r2SCAN+rVV10 predicts that C15H17NO2 [P-1] has an energy offset between the first and second valence bands of 0.06 eV.
r2SCAN meta-GGA gives ZnCN2 [R-3m] an energy offset between the first and second valence bands of 0.00 eV.
r2SCAN+rVV10 predicts that NaAc2TaS6 [R-3] has an energy offset between the first and second valence bands of 0.50 eV.
r2SCAN meta-GGA gives K2Lu(CO3)(PO4) [P21/m] an energy offset between the first and second valence bands of 0.00 eV.
r2SCAN meta-GGA predicts that AgGaO4Si [No. 82] has an energy offset between the first and second valence bands of 0.46 eV.
r2SCAN meta-GGA predicts that BiRhZr [No. 216] has an energy offset between the first and second valence bands of 0.00 eV.
r2SCAN meta-GGA predicts that Ag2Mg2O6Te [No. 12] has an energy offset between the first and second valence bands of 1.17 eV.
r2SCAN+rVV10 predicts that Se3SnSr [No. 62] has an energy offset between the first and second valence bands of 0.00 eV.
r2SCAN+rVV10 predicts that Cs2Ag2SnTe4 [Fmm2] has an energy offset between the first and second valence bands of 0.18 eV.
r2SCAN meta-GGA gives CsF12In3Tl2 [No. 166] an energy offset between the first and second valence bands of 0.00 eV.
r2SCAN meta-GGA gives GaH6Li2Tc [No. 8] an energy offset between the first and second valence bands of 0.04 eV.
r2SCAN meta-GGA predicts that caesium tetrafluoroaluminate (CsAlF4) [No. 140] has an energy offset between the first and second valence bands of 0.00 eV.